Calculations on Lu₂PdSi₃ [No. 20] with DFT (r2SCAN) yield a mean screening shift of the Pd 3d5/2 core level of 0.83 eV.